crystal, space group, case, method, result, experiment
monoclinic Tb3ONSe2, C2/m, -, r2SCAN, "maximum directional lattice thermal conductivity at room temperature from the Boltzmann transport equation with r2SCAN 6.64 W/(m·K); phonon MFP at 50% of cumulative κL at room temperature from the Boltzmann transport equation with r2SCAN 31.2 nm; average lattice thermal conductivity κL at room temperature without isotope scattering (Boltzmann transport equation, r2SCAN) 4.55 W/(m·K); fractional four-phonon contribution to the inverse lifetime of heat-carrying phonons at room temperature from Boltzmann transport theory at the r2SCAN level 11 %", -
calcite-type ScBO3, -, "temperature: 300, grain: 20", r2SCAN, "maximum directional lattice thermal conductivity at room temperature from the Boltzmann transport equation with r2SCAN 18.32 W/(m·K); average lattice thermal conductivity κL at room temperature without isotope scattering (Boltzmann transport equation, r2SCAN) 18.12 W/(m·K); fractional four-phonon contribution to the inverse lifetime of heat-carrying phonons at room temperature from Boltzmann transport theory at the r2SCAN level 5 %; phonon MFP at 50% of cumulative κL at room temperature from the Boltzmann transport equation with r2SCAN 32.8 nm", -
zircon-type YAsO4, I4_1/amd, temperature: 300, r2SCAN, "maximum directional lattice thermal conductivity at room temperature from the Boltzmann transport equation with r2SCAN 17.88 W/(m·K); average lattice thermal conductivity κL at room temperature without isotope scattering (Boltzmann transport equation, r2SCAN) 13.38 W/(m·K); fractional four-phonon contribution to the inverse lifetime of heat-carrying phonons at room temperature from Boltzmann transport theory at the r2SCAN level 6 %; phonon MFP at 50% of cumulative κL at room temperature from the Boltzmann transport equation with r2SCAN 35.5 nm", -
orthorhombic KAuO2, Pmmm, temperature: 300, r2SCAN, "maximum directional lattice thermal conductivity at room temperature from the Boltzmann transport equation with r2SCAN 30.04 W/(m·K); minimum over directions of the r2SCAN lattice thermal conductivity (LTC) at room temperature 2.08 W/(m·K); maximum-to-minimum directional phonon thermal conductivity ratio at room temperature from the r²SCAN functional 14.4; average lattice thermal conductivity κL at room temperature without isotope scattering (Boltzmann transport equation, r2SCAN) 11.65 W/(m·K); mean relative phonon linewidth at room temperature (r2SCAN) 2.3 %; fraction of the phonon thermal conductivity carried by interband tunneling at room temperature (r2SCAN BTE) 1 %", -
orthorhombic Li2CdSiO4, Pnma, temperature: 300, r2SCAN, "maximum directional lattice thermal conductivity at room temperature from the Boltzmann transport equation with r2SCAN 8.78 W/(m·K); average lattice thermal conductivity κL at room temperature without isotope scattering (Boltzmann transport equation, r2SCAN) 6.51 W/(m·K); fractional four-phonon contribution to the inverse lifetime of heat-carrying phonons at room temperature from Boltzmann transport theory at the r2SCAN level 7 %; phonon MFP at 50% of cumulative κL at room temperature from the Boltzmann transport equation with r2SCAN 58.9 nm", -
rhombohedral LuSc(BO3)2, R-3, -, r2SCAN, "maximum directional lattice thermal conductivity at room temperature from the Boltzmann transport equation with r2SCAN 9.94 W/(m·K); phonon MFP at 50% of cumulative κL at room temperature from the Boltzmann transport equation with r2SCAN 73.4 nm; average lattice thermal conductivity κL at room temperature without isotope scattering (Boltzmann transport equation, r2SCAN) 9.52 W/(m·K); fractional four-phonon contribution to the inverse lifetime of heat-carrying phonons at room temperature from Boltzmann transport theory at the r2SCAN level 4 %", -
ZnCrO4, Cmcm, temperature: 300, r2SCAN, "maximum directional lattice thermal conductivity at room temperature from the Boltzmann transport equation with r2SCAN 6.20 W/(m·K); minimum over directions of the r2SCAN lattice thermal conductivity (LTC) at room temperature 3.71 W/(m·K); maximum-to-minimum directional phonon thermal conductivity ratio at room temperature from the r²SCAN functional 1.7; average lattice thermal conductivity κL at room temperature without isotope scattering (Boltzmann transport equation, r2SCAN) 4.70 W/(m·K); mean relative phonon linewidth at room temperature (r2SCAN) 3.0 %; fraction of the phonon thermal conductivity carried by interband tunneling at room temperature (r2SCAN BTE) 8 %", -
monoclinic NdTaO4, P2_1/c, temperature: 300, r2SCAN, "maximum directional lattice thermal conductivity at room temperature from the Boltzmann transport equation with r2SCAN 3.95 W/(m·K); average lattice thermal conductivity κL at room temperature without isotope scattering (Boltzmann transport equation, r2SCAN) 3.08 W/(m·K); fractional four-phonon contribution to the inverse lifetime of heat-carrying phonons at room temperature from Boltzmann transport theory at the r2SCAN level 11 %; phonon MFP at 50% of cumulative κL at room temperature from the Boltzmann transport equation with r2SCAN 9.9 nm", -
cubic Li6MgTiN4, P-43m, temperature: 300, r2SCAN, "maximum directional lattice thermal conductivity at room temperature from the Boltzmann transport equation with r2SCAN 11.82 W/(m·K); average lattice thermal conductivity κL at room temperature without isotope scattering (Boltzmann transport equation, r2SCAN) 12.03 W/(m·K); fractional four-phonon contribution to the inverse lifetime of heat-carrying phonons at room temperature from Boltzmann transport theory at the r2SCAN level 9 %; phonon MFP at 50% of cumulative κL at room temperature from the Boltzmann transport equation with r2SCAN 28.1 nm", -
Ba6(Te2O6)(TeO3)2Br4, C2/m, temperature: 300, r2SCAN+rVV10, "maximum directional lattice thermal conductivity at room temperature from the Boltzmann transport equation with r2SCAN 1.29 W/(m·K); average lattice thermal conductivity κL at room temperature without isotope scattering (Boltzmann transport equation, r2SCAN) 0.99 W/(m·K); fractional four-phonon contribution to the inverse lifetime of heat-carrying phonons at room temperature from Boltzmann transport theory at the r2SCAN level 14 %; phonon MFP at 50% of cumulative κL at room temperature from the Boltzmann transport equation with r2SCAN 13.7 nm", -
CaCl2-type PtO2, -, temperature: 300, r2SCAN, "maximum directional lattice thermal conductivity at room temperature from the Boltzmann transport equation with r2SCAN 192.20 W/(m·K); average lattice thermal conductivity κL at room temperature without isotope scattering (Boltzmann transport equation, r2SCAN) 129.21 W/(m·K); fractional four-phonon contribution to the inverse lifetime of heat-carrying phonons at room temperature from Boltzmann transport theory at the r2SCAN level 3 %; phonon MFP at 50% of cumulative κL at room temperature from the Boltzmann transport equation with r2SCAN 154.0 nm", -
rhombohedral K3NaMgCl6, R-3c, temperature: 300, r2SCAN, "maximum directional lattice thermal conductivity at room temperature from the Boltzmann transport equation with r2SCAN 0.88 W/(m·K); average lattice thermal conductivity κL at room temperature without isotope scattering (Boltzmann transport equation, r2SCAN) 0.76 W/(m·K); fractional four-phonon contribution to the inverse lifetime of heat-carrying phonons at room temperature from Boltzmann transport theory at the r2SCAN level 13 %; phonon MFP at 50% of cumulative κL at room temperature from the Boltzmann transport equation with r2SCAN 9.5 nm", -
Li2PtO3, C2/m, "temperature: 300, grain: 20", r2SCAN, "maximum directional lattice thermal conductivity at room temperature from the Boltzmann transport equation with r2SCAN 4.81 W/(m·K); average lattice thermal conductivity κL at room temperature without isotope scattering (Boltzmann transport equation, r2SCAN) 4.19 W/(m·K); fractional four-phonon contribution to the inverse lifetime of heat-carrying phonons at room temperature from Boltzmann transport theory at the r2SCAN level 20 %; phonon MFP at 50% of cumulative κL at room temperature from the Boltzmann transport equation with r2SCAN 18.5 nm", -
orthorhombic Nd3NbO7, C222_1, temperature: 300, r2SCAN, "maximum directional lattice thermal conductivity at room temperature from the Boltzmann transport equation with r2SCAN 3.94 W/(m·K); average lattice thermal conductivity κL at room temperature without isotope scattering (Boltzmann transport equation, r2SCAN) 2.78 W/(m·K); fractional four-phonon contribution to the inverse lifetime of heat-carrying phonons at room temperature from Boltzmann transport theory at the r2SCAN level 14 %; phonon MFP at 50% of cumulative κL at room temperature from the Boltzmann transport equation with r2SCAN 21.7 nm", -
rhombohedral Ir2S3, R-3c, temperature: 300, r2SCAN, "maximum directional lattice thermal conductivity at room temperature from the Boltzmann transport equation with r2SCAN 33.16 W/(m·K); 300 K lattice thermal conductivity (LTC) in the lowest-κ direction from r2SCAN Boltzmann transport calculations 31.46 W/(m·K); κL,max/κL,min at room temperature (r2SCAN, BTE) 1.05; average lattice thermal conductivity κL at room temperature without isotope scattering (Boltzmann transport equation, r2SCAN) 32.78 W/(m·K); mean ratio of phonon line width to phonon frequency at room temperature (DFT-BTE, r2SCAN) 0.3 %; fraction of the phonon thermal conductivity carried by interband tunneling at room temperature (r2SCAN BTE) 0.0 %", -
chalcopyrite ZnSiAs2, -, temperature: 300, r2SCAN, "maximum directional lattice thermal conductivity at room temperature from the Boltzmann transport equation with r2SCAN 22.70 W/(m·K); average lattice thermal conductivity κL at room temperature without isotope scattering (Boltzmann transport equation, r2SCAN) 22.97 W/(m·K); fractional four-phonon contribution to the inverse lifetime of heat-carrying phonons at room temperature from Boltzmann transport theory at the r2SCAN level 9 %; phonon MFP at 50% of cumulative κL at room temperature from the Boltzmann transport equation with r2SCAN 256.8 nm; phononic thermal conductivity κph parallel to the crystallographic a axis at room temperature from the BTE at the r2SCAN level 22.70 W/(m·K); lattice thermal cond. κ_latt ∥ b (T = 300 K, r2SCAN, Boltzmann eq.) 22.70 W/(m·K)", thermal conductivity 14 W/(m K) (300 K)
beta-AgGaO2, -, temperature: 300, r2SCAN, "maximum directional lattice thermal conductivity at room temperature from the Boltzmann transport equation with r2SCAN 1.06 W/(m·K); 300 K lattice thermal conductivity (LTC) in the lowest-κ direction from r2SCAN Boltzmann transport calculations 0.74 W/(m·K); κL,max/κL,min at room temperature (r2SCAN, BTE) 1.43; average lattice thermal conductivity κL at room temperature without isotope scattering (Boltzmann transport equation, r2SCAN) 0.90 W/(m·K); mean relative phonon linewidth at room temperature (r2SCAN) 6.5 %; proportion of the phonon thermal conductivity due to interband tunnelling at room temperature in r2SCAN 37 %", -
monoclinic Dy2Ge2O7, P2_1/c, temperature: 300, r2SCAN, "maximum directional lattice thermal conductivity at room temperature from the Boltzmann transport equation with r2SCAN 2.49 W/(m·K); average lattice thermal conductivity κL at room temperature without isotope scattering (Boltzmann transport equation, r2SCAN) 2.14 W/(m·K); fractional four-phonon contribution to the inverse lifetime of heat-carrying phonons at room temperature from Boltzmann transport theory at the r2SCAN level 11 %; phonon MFP at 50% of cumulative κL at room temperature from the Boltzmann transport equation with r2SCAN 12.5 nm", -
rhombohedral NaSb(BO3)2, R-3, temperature: 300, r2SCAN, "maximum directional lattice thermal conductivity at room temperature from the Boltzmann transport equation with r2SCAN 16.57 W/(m·K); minimum over directions of the r2SCAN lattice thermal conductivity (LTC) at room temperature 2.83 W/(m·K); maximum-to-minimum directional phonon thermal conductivity ratio at room temperature from the r²SCAN functional 5.8; average lattice thermal conductivity κL at room temperature without isotope scattering (Boltzmann transport equation, r2SCAN) 12.11 W/(m·K); mean ratio of phonon line width to phonon frequency at room temperature (DFT-BTE, r2SCAN) 1.3 %; fraction of the phonon thermal conductivity carried by interband tunneling at room temperature (r2SCAN BTE) 2 %", -
LiRhF4, Cmmm, temperature: 300, r2SCAN, "maximum directional lattice thermal conductivity at room temperature from the Boltzmann transport equation with r2SCAN 23.77 W/(m·K); minimum over directions of the r2SCAN lattice thermal conductivity (LTC) at room temperature 2.17 W/(m·K); maximum-to-minimum directional phonon thermal conductivity ratio at room temperature from the r²SCAN functional 11.0; average lattice thermal conductivity κL at room temperature without isotope scattering (Boltzmann transport equation, r2SCAN) 11.49 W/(m·K); mean relative phonon linewidth at room temperature (r2SCAN) 3.3 %; fraction of the phonon thermal conductivity carried by interband tunneling at room temperature (r2SCAN BTE) 2 %", -
Sr3Co(CN)3, P63/m, temperature: 300, r2SCAN, "maximum directional lattice thermal conductivity at room temperature from the Boltzmann transport equation with r2SCAN 3.33 W/(m·K); minimum over directions of the r2SCAN lattice thermal conductivity (LTC) at room temperature 1.77 W/(m·K); maximum-to-minimum directional phonon thermal conductivity ratio at room temperature from the r²SCAN functional 1.9; average lattice thermal conductivity κL at room temperature without isotope scattering (Boltzmann transport equation, r2SCAN) 2.30 W/(m·K); mean relative phonon linewidth at room temperature (r2SCAN) 3.4 %; fraction of the phonon thermal conductivity carried by interband tunneling at room temperature (r2SCAN BTE) 12 %", -
geikielite (MgTiO3), R-3, temperature: 300, r2SCAN, "maximum directional lattice thermal conductivity at room temperature from the Boltzmann transport equation with r2SCAN 12.34 W/(m·K); average lattice thermal conductivity κL at room temperature without isotope scattering (Boltzmann transport equation, r2SCAN) 12.20 W/(m·K); fractional four-phonon contribution to the inverse lifetime of heat-carrying phonons at room temperature from Boltzmann transport theory at the r2SCAN level 4 %; phonon MFP at 50% of cumulative κL at room temperature from the Boltzmann transport equation with r2SCAN 46.5 nm", -
CaBeB2O5, P21/c, temperature: 300, r2SCAN, "maximum directional lattice thermal conductivity at room temperature from the Boltzmann transport equation with r2SCAN 5.20 W/(m·K); average lattice thermal conductivity κL at room temperature without isotope scattering (Boltzmann transport equation, r2SCAN) 3.81 W/(m·K); fractional four-phonon contribution to the inverse lifetime of heat-carrying phonons at room temperature from Boltzmann transport theory at the r2SCAN level 13 %; phonon MFP at 50% of cumulative κL at room temperature from the Boltzmann transport equation with r2SCAN 4.9 nm", -
monoclinic Y4N2S3, C2/m, -, r2SCAN, "maximum directional lattice thermal conductivity at room temperature from the Boltzmann transport equation with r2SCAN 13.83 W/(m·K); phonon MFP at 50% of cumulative κL at room temperature from the Boltzmann transport equation with r2SCAN 58.6 nm; average lattice thermal conductivity κL at room temperature without isotope scattering (Boltzmann transport equation, r2SCAN) 9.30 W/(m·K); fractional four-phonon contribution to the inverse lifetime of heat-carrying phonons at room temperature from Boltzmann transport theory at the r2SCAN level 6 %", -